{"formula": "adlayer of atomic Ru on Ru/Si-terminated CsCl-type RuSi(110)", "case": "A = 0.97 nm²", "xc": "rev-vdW-DF2", "remark": "not checked against measurements", "E_f per adsorbate at 1.0 nm⁻² (average, referenced to bulk Ru) [eV]": 1.86}
{"formula": "aqueous half-reaction [MoOF3(OH)(H2O)]⁻ + e⁻ ⇌ [MoF3(OH)3]²⁻", "xc": "r2SCAN-D4/SMD//B3LYP-D4 with 12 explicit outer waters", "remark": "the method's mean absolute error on like measurements is 0.30 V; a species may have a lower form", "standard electrode potential vs SHE [V]": -0.79}
{"formula": "electron-impact dissociative attachment of HfCl(NH₃) gas forming Hf(NH₃) and Cl⁻", "xc": "B2GP-PLYP-D3(BJ)//ωB97X-D3(BJ)", "remark": "not checked against measurements", "thermochemical onset at 0 K [eV]": 2.15}
{"formula": "orthorhombic rhodium monosilicide (RhSi)", "sg": "#62", "case": "boron interstitial", "xc": "DFT (r2SCAN)", "relaxation volume V_rel calculated with a supercell of 192 lattice sites [Å^3]": 5.6, "separation between the defect atom and its nearest Si neighbour [Å]": 2.13, "Bader net charge of the boron atom forming the defect [e]": -0.42}
{"formula": "cubic ScRh₃", "sg": "#221", "case": "r2SCAN lattice parameters and atomic positions", "xc": "LAK", "ballistic conductance per unit area across the (001) plane [×10¹⁵ S/m²]": 1.00, "ballistic conductance per unit area across the (110) plane [×10¹⁵ S/m²]": 0.960, "ballistic conductance per unit area across the (111) plane [×10¹⁵ S/m²]": 0.965}
{"formula": "MoO₂Br₂* dissociation to MoOBr₂* + O* at the (111) surface of molybdenum", "xc": "rev-vdW-DF2", "remark": "this method puts whole depositions too far uphill", "surface reaction energy ΔE, each adsorbate in its own cell [eV]": 0.03}
{"formula": "4H-carborundum", "case": "sulfur replacing carbon, 4H polytype, 0 charge state, C site with 4 Si neighbors at 1.88–1.90 Å", "xc": "DFT (r2SCAN)", "remark": "such values missed their lab check; the frozen core may make Si's shifts 10 to 20% too large", "initial-state Si 2p core-level binding-energy shift relative to the perfect crystal, averaged over 3 atoms 2.2 Å from the defect center [eV]": 0.62, "initial-state Si 2p BE shift vs. pristine bulk (one atom, 2.5 Å from defect center) [eV]": -0.60}
{"formula": "AlCl₂/Ir(111) adsorption system", "xc": "RPBE//rev-vdW-DF2", "remark": "the same calculation in rev-vdW-DF2 missed its lab check", "formation energy w.r.t. Al(s) + HCl(g) + H₂(g) [eV]": -3.31}
{"formula": "amorphous In-Ga-Zn oxide (In:Ga:Zn = 5:1:3)", "case": "Zn atom (bonded to 4 O and 1 H; to 4 O without the defect; 1.76 Å from the defect) at interstitial H (charge -1; as H on metal; nearest metals Zn at 1.7 Å, Zn at 1.8 Å, Zn at 1.9 Å, In at 3.3 Å and In at 3.3 Å)", "xc": "DFT (r2SCAN)", "remark": "such values missed their lab check; a learned potential made the glass; usually not the lowest form at this charge", "nuclear quadrupole coupling constant C_Q of ⁶⁷Zn [MHz]": 13.5, "η (EFG)": 0.81}
{"formula": "heavily bromine-doped β-Ga₂O₃ (C2/m) with dopants occupying 2.78% of the oxygen sites (1.6×10²¹ atoms/cm³)", "case": "periodic array of neutral dopants, site beside 3 Ga (1 of them tetrahedral), at the undoped r2SCAN lattice, no spin-orbit coupling", "xc": "LAK on r2SCAN geometries", "remark": "not checked against measurements; forms that distort the whole host were lower", "free-electron count per dopant": 1}
{"formula": "Si(111) with every top Si atom bearing a single H", "case": "etch step (*Si)SiH3 + H(g) → *Si• + SiH4(g) (H• breaking the last Si-Si back bond; once the site has reacted with 2 H2), cell area 1.15 nm²", "xc": "rev-vdW-DF2//r2SCAN+rVV10", "remark": "not checked against measurements; its electronic state is in doubt", "energy of the adsorbed product state with respect to the separated reactants [eV]": -2.05, "product desorption energy [eV]": 0.24}
{"formula": "trimethylaluminium on clean Cu(100)", "case": "adsorbed without dissociation, 0.99/nm²", "xc": "vdW-DF2", "remark": "the same calculation in r2SCAN+rVV10 missed its lab check; counts from the monomer, though the vapour can be largely dimers", "adsorption energy, negative when adsorption is favourable [eV]": -0.46}
{"formula": "wurtzite GaN doped with 16.7% In on the cation sites", "case": "(0001) film, -1% biaxial strain, one Ga₄₀In₈N₄₈ SQS", "xc": "DFT (r2SCAN)", "remark": "not checked against measurements", "c-axis longitudinal acoustic velocity with piezoelectric stiffening [km s⁻¹]": 7.73}
{"formula": "isolated Pt atom on a suspended pristine 1T-HfSe₂ monolayer", "xc": "HSE06+rVV10 on r2SCAN+rVV10 geometries", "remark": "the same calculation in r2SCAN+rVV10 missed its lab check; may not be converged", "adsorption energy at the most stable site, relative to the isolated atom (positive = bound) [eV]": 4.33, "transition-state energy for penetration relative to the free atom [eV]": -2.90}
{"formula": "zinc- and silicon-codoped wurtzite AlN, with 16.7% and 16.7% of cation sites occupied, respectively", "case": "(0001) film, 0% biaxial strain, one Al₃₂Zn₈Si₈N₄₈ SQS", "xc": "r2SCAN+rVV10", "ρ [g cm⁻³]": 3.803, "effective IR-active phonon frequency for E ⊥ c [cm-1]": 639, "effective frequency of polar phonons polarised along c [cm-1]": 603}
{"formula": "RP-structured Sr₂TiO₄", "case": "(001) film at -3% biaxial strain, space group Cmce, the ideal Ruddlesden-Popper cell's axes a ≤ b", "xc": "r2SCAN+rVV10", "remark": "this method missed its lab check; r2SCAN+rVV10 missed a lab check of how strain shifts anatase's soft mode", "a-axis soft-mode frequency [cm-1]": 232, "b-axis soft-mode frequency [cm-1]": 232, "soft phonon frequency for polarization along c [cm-1]": 225, "fraction of the a-axis ionic permittivity due to the soft mode": 0.28, "ratio of the soft-mode dielectric strength to the ionic permittivity along b": 0.28, "fraction of the c-axis ionic permittivity due to the soft mode": 0.35}
{"formula": "amorphous In-Ga-Zn oxide (In:Ga:Zn = 2:1:1)", "case": "O atom (bonded to 3 In and 1 Zn; 3.94 Å from the defect) at an O vacancy (charge 0; the missing O was bonded to 2 In, 1 Ga and 1 Zn; nearest metals Ga at 1.7 Å, In at 2.0 Å, In at 2.2 Å, Zn at 2.2 Å and Zn at 3.1 Å)", "xc": "DFT (r2SCAN)", "remark": "such values missed their lab check; a learned potential made the glass; it may ionize in a larger cell", "NQCC C_Q for ¹⁷O [MHz]": -1.56, "η (EFG)": 0.71}
{"formula": "unsupported (100) nanosheet comprising 6 cationic layers of m-HfO₂ (P21/c)", "case": "1 × 3 O removed and 1 × 2 N added per 27 Å² of each surface", "xc": "r2SCAN+rVV10", "remark": "not checked against measurements", "layer-averaged bond length for cation layer 1 (layer 1 at the face with the higher vacuum level) [Å]": 2.045, "layer-averaged bond length for cation layer 2 (layer 1 at the face with the higher vacuum level) [Å]": 2.139, "layer-averaged bond length for cation layer 3 (layer 1 at the face with the higher vacuum level) [Å]": 2.127, "layer-averaged bond length for cation layer 4 (layer 1 at the face with the higher vacuum level) [Å]": 2.126, "layer-averaged bond length for cation layer 5 (layer 1 at the face with the higher vacuum level) [Å]": 2.141, "layer-averaged bond length for cation layer 6 (layer 1 at the face with the higher vacuum level) [Å]": 2.041}
{"formula": "hydroxylated α-Al2O3(0001), with 15.3 bridging OH per nm²", "case": "O atom (in C2H6AlO3; bonded to H, O and Al; donating an H bond to O) of the adsorbed product of the step O-AlMe2* + O3 → O-AlMe(CH2-OOOH)* (earlier: AlMe3 monomer binds at O-H and loses Me as CH4), coverage 0.73 per nm²", "xc": "HSE06 ΔSCF on r2SCAN+rVV10 geometries", "remark": "not checked against measurements; the product may have lower forms", "O 1s CLS vs. O-bonded O in gas-phase O₃ [eV]": -3.97}
{"formula": "amorphous oxide with a metal composition of In:Ga:Zn = 10:1:1", "case": "In atom (with a share of the trapped electrons; neighbours O at 2.16, 2.18 and 2.22 Å; nearest metal In at 2.90 Å; 2.62 Å from the defect) at interstitial H (charge -1; as a hydroxyl; nearest metals In at 2.4 Å, In at 2.5 Å, In at 2.5 Å, In at 2.6 Å and In at 3.1 Å)", "xc": "DFT (r2SCAN)", "remark": "not checked against measurements; a learned potential made the glass; it may ionize in a larger cell; metals trap two of the electrons, and in HSE06 such forms are almost never as stable as charge +1; includes a lasting rearrangement of the glass; without the cell's charged background, about 0.2 eV higher per unit of positive charge; with the core hole its sign may differ", "In 1s binding energy shift without final-state effects, relative to the In average in the defect-free film [eV]": 0.64, "In 1s binding energy shift in the initial-state approximation, relative to the same atom without the defect [eV]": 0.46}
{"formula": "O-site-doped InGaZnO₄ (R3m, F/(F + O) = 1.56 at.%, N_F = 7.7×10²⁰ cm⁻³)", "case": "crystal with Ga and Zn in separate layers, periodic array of neutral dopants, site beside 1 Ga and 3 Zn, at the undoped r2SCAN lattice, site symmetry 3m, no spin-orbit coupling", "xc": "LAK on r2SCAN geometries", "remark": "not checked against measurements; another form is close in energy, and other methods may prefer it", "rms electron–defect scattering matrix element of the dopant multiplied by supercell volume Ω, for q = 0.60 Å⁻¹ at 1.09 eV from the conduction band edge [eV Å³]": 19}
{"formula": "Ce-doped monoclinic ZrO₂ (P21/c) with 6.25% of cation sites substituted", "case": "Zr₃₀Ce₂O₆₄ SQS supercell, one configuration, matched to the polar phase's (001) plane at -3% biaxial strain, own lowest-energy orientation", "xc": "r2SCAN+rVV10", "remark": "the monoclinic phase is strongly distorted", "ρ [g cm⁻³]": 6.105, "effective infrared-active mode frequency [cm-1]": 343}
{"formula": "InGaZnO₄ in the amorphous phase", "case": "O atom (bonded to 1 In, 1 Ga and 2 Zn; 3.30 Å from the defect) at interstitial H (charge +1; as a hydroxyl; nearest metals In at 2.6 Å, In at 2.7 Å, Ga at 3.0 Å, Ga at 3.0 Å and Zn at 3.4 Å)", "xc": "LAK on r2SCAN geometries", "remark": "such values missed their lab check; a learned potential made the glass", "NQCC C_Q for ¹⁷O [MHz]": 3.39}
{"formula": "H-occupied O vacancy in amorphous In-Ga oxide with In:Ga = 2:1", "case": "EF − E_CBM = 0, vs. ½O₂ and ½H₂", "xc": "hybrid DFT (HSE06)", "remark": "a learned potential made the glass; not checked against measurements; some of its traps are shallow in r2SCAN, and may ionise in a larger cell", "SD of E_form over sites (charge state -1) [eV]": 0.48}
{"formula": "ZrN", "sg": "Fm-3m", "case": "slip by 1/2[1-10] on (110)", "xc": "PBEsol on r2SCAN geometries", "remark": "not checked against measurements", "unstable stacking energy, atoms relaxed only perpendicular to the fault plane [mJ/m²]": 1522}
{"formula": "Cu monomer on Ta(110) with a quarter of the first-layer atoms replaced by Pd", "xc": "transition-state theory on RPBE with r2SCAN+rVV10's prefactor", "remark": "not checked against measurements; the added element's arrangement is assumed", "hop frequency per pathway in the easiest direction at 25 °C [s⁻¹]": 140000, "hop frequency per pathway in the easiest direction at 100 °C [s⁻¹]": 4e+06, "hop frequency per pathway in the easiest direction at 250 °C [s⁻¹]": 1.7e+08, "hop frequency per pathway in the easiest direction at 400 °C [s⁻¹]": 1.4e+09}
{"formula": "clean (0001) facet of Ru", "case": "reaction Si(nBu)(OH)3 → C4H11O3Si* + H* (by C-H scission; Si(nBu)(OH)3 = butyltrihydroxysilane), 1.01 nm² periodic slab, gas held at 10 Pa", "xc": "transition-state theory on rev-vdW-DF2//r2SCAN+rVV10", "remark": "this method missed its lab check on sticking probabilities; crowded by its periodic images; with estimated vibrations", "log10(k/s⁻¹) from the adsorbed state at 250 °C": 8.8}
{"formula": "gas-phase reaction MoMe6 → MoMe5 + Me", "xc": "a collision-limit estimate on ωB97M(2)//PBE0-D3(BJ)", "remark": "not checked against measurements", "maximum possible log10 k∞ at 200 °C, k∞ in s⁻¹": 7.1, "maximum possible log10 k∞ at 300 °C, k∞ in s⁻¹": 9.3, "maximum possible log10 k∞ at 400 °C, k∞ in s⁻¹": 10.8}
{"formula": "a regular In-O bond near the interface of amorphous Al2O3 on amorphous InGaZnO4", "case": "3.3 Å into the amorphous InGaZnO4 from interface 2, total charge 0, reaction: In-O + HF → In-F + H-O", "xc": "r2SCAN+rVV10", "remark": "one path at one site in one model; not checked against measurements", "relative energy of the final state (zero: separated neutral site and HF gas molecule) [eV]": -1.07}
{"formula": "Ru_Si in TaSi₂(101̄2) (Si-terminated, top-plane site)", "case": "ruthenium relaxes away from the ideal site", "xc": "rev-vdW-DF2", "remark": "this method missed its lab check on pure metals", "ΔE_sub (Ru from Ru(s), Si to Si(s)) [eV]": 1.89, "E_segr from a like site at 4.2 Å depth to this site (negative if exothermic) [eV]": 0.23}
{"formula": "beta-trisilicon tetranitride", "sg": "#176", "case": "manganese interstitial", "xc": "r2SCAN with HSE06 band edges", "remark": "a lower state may be missing", "highest thermodynamically stable charge state [e]": 2}
{"formula": "SiO2 on the polar faces of 4H-SiC (model 4)", "case": "C atom (bonded to 1 C at 1.53 Å and 3 Si at 1.90 to 1.93 Å; 1.2 Å from the defect's centre; 1.3 Å into the 4H-SiC from the interface at the Si face (0001) of 4H-SiC) at a regular C-C bond with added H (charge 0; spin moment 1 μB; 1.0 Å into the 4H-SiC from the interface at the Si face (0001) of 4H-SiC) in a stack", "xc": "PBEsol ΔSCF on HSE06 geometries", "remark": "atoms' shifts narrowly missed their lab check; one small model of the interface; the mean of any spin-split line; the passivant doesn't stay bonded at the defect; the named bond stays whole, and another breaks", "C 1s chemical shift relative to the same atom in the absence of the defect [eV]": 0.09}